We ran harmonic transition-state theory on r2SCAN+rVV10//rev-vdW-DF2 on *Zn(C2H5)F → *Zn(C2H5) + *F over Pt(111) (remark: the same calculation in rev-vdW-DF2 missed its lab check on barriers) and found that its log10(k1/s⁻¹), forward step, T = 200 °C is 8.1, its log10(k1/s⁻¹), forward step, T = 300 °C is 8.9, its log10(k1/s⁻¹), forward step, T = 400 °C is 9.5, its log10 of the reverse rate constant in s⁻¹ at 300 °C, per site at unit coverages is 11.8 and its common logarithm of the reaction probability per molecule striking the surface from the gas at 300 °C is 0.0. We ran LAK on r2SCAN geometries on an In atom (bonded to 5 O and 1 H; to 5 O without the defect; 1.88 Å from the defect) at an O vacancy holding one H (charge -1; as H on metal; the missing O was bonded to 1 In and 2 Ga; nearest metals In at 1.9 Å, Ga at 2.0 Å, Ga at 2.8 Å, Ga at 3.5 Å and Ga at 3.6 Å) in amorphous In-Ga oxide (In:Ga = 1:5) (remark: such values missed their lab check, which had only other elements; a learned potential made the glass; it may ionize in a larger cell; metals trap two of the electrons, and in HSE06 such forms are almost never as stable as charge +1) and found that its QCC C_Q for In-115 is 254 MHz. We ran HSE06 on a Tc_Si center in β-Si3N4 (charge 0, spin 1/2, about Cs symmetry, nucleus: N with 2 Si at 1.71 Å and 1 Tc at 2.02 Å, 2.02 Å from the atom with the most spin) and found that its ¹⁴N principal hyperfine coupling constant (smallest in magnitude) is -3.68 MHz, its intermediate-magnitude principal value of the ¹⁴N hyperfine tensor is -5.79 MHz, its largest-magnitude principal value of the ¹⁴N hyperfine tensor is -6.74 MHz and its core contribution to A_iso(¹⁴N) is -0.16 MHz. We ran HSE06 on a nearest-neighbor N_O–V_Mg pair in MgO (charge +1, spin 1, about Cs symmetry, nucleus: O with 5 Mg at 2.00 to 2.07 Å, 2.97 Å from the atom with the most spin) and found that its ¹⁷O isotropic hyperfine coupling constant is -2.06 MHz, its ¹⁷O dipolar hyperfine coupling T (A∥ = a_iso + 2T) is -1.41 MHz, its CQ(¹⁷O) is 1.06 MHz, its nuclear quadrupole coupling asymmetry η is 0.38, its Voronoi atomic spin population ρ is 0.013 electrons and its s-orbital spin population in the atom's PAW sphere is 0.001 electrons. When a Hf atom (in a molecule with no bond to the surface; bonded to 4 O) of intact adsorbed Hf(OMe)4 on silylated SiO2 (α-cristobalite, (101) face) with 2.4 –OSi(CH₃)₃ and 2.4 residual OH per nm² (adsorption density 0.61 nm⁻²) is calculated with PBEsol ΔSCF on r2SCAN+rVV10 geometries (remark: its lab check passed, but had no case like this; one of several forms of this termination; its calibration, in a metal, may not carry over; less sure for a transition metal in a compound), the Hf 4f7/2 core-level binding energy (CLBE, from the surface's pre-adsorption vacuum level, aligned to one measured peak) is 20.80 eV. When an ordered monolayer of the alcohol C12H26O (R-OH → RO* + ½ H2, R = dodecyl) on bare Al(111) (3.63 molecules per nm², 1 per cell) is calculated with rev-vdW-DF2 (remark: this kind of calculation missed its lab check), the film thickness from the topmost atom of the uncoated substrate to the topmost atom of the monolayer, ignoring hydrogen is 12.1 Å. When thermal ALD of Ni2Al3 on Al-terminated Ni2Al3(10-11) from NiCp2, then Al(CH3)3 (doses: 10 Pa for 2 s then 100 Pa for 10 s, with 5 s purges) is calculated with a mean-field microkinetic model on r2SCAN+rVV10//rev-vdW-DF2 (worse than guessing on published processes) (remark: this model missed its lab check; the model has no sink for the precursor's carbon, so any that stays limits growth; no growth of Ni2Al3; that may be false, as this functional puts deposition too far uphill), the net growth per cycle of aluminum at a deposition temperature of 100 °C is 0.00 atoms/nm² and the net growth per cycle of nickel at a deposition temperature of 100 °C is 0.00 atoms/nm². When an O atom (bonded to 1 H at 0.98 Å, 1 Si at 1.68 Å and 1 Hf at 2.33 Å; bonded to the added H; 1.5 Å into the amorphous SiO2 from the interface) at an O vacancy with added 2 H (charge +4; 0.1 Å into the amorphous SiO2 from the interface) in a stack of monoclinic HfO2(001) on amorphous SiO2 is calculated with HSE06 ΔSCF (remark: atoms' shifts narrowly missed their lab check; one small model of the interface; the passivant doesn't stay bonded at the defect; includes this model's interface dipole), the O 1s binding energy shift with respect to the average peak position within the monoclinic HfO2 without the defect is 4.17 eV.